Simulation summary

[PBEsol ΔSCF on r2SCAN+rVV10 geometries] dried amorphous SiO2 substrate with exposed, strained silicon sites and 1.4 × 10¹⁴ free OH groups per cm², C atom (in C3H6O; bonded to 3 H and C; 0.3 Å above the adsorbate-free surface's top heavy atom) of reacted acetone (inserted into a surface Si-O bond), coverage 0.69 per nm² (remark: its lab check passed, but had no case like this; one small patch, and a learned potential made the glass; the surface is metastable, as it has a lower form; other products may be lower): core-level C 1s binding energy (from the vacuum level of the adsorbate-free surface, calibrated to one measured line) = 290.15 eV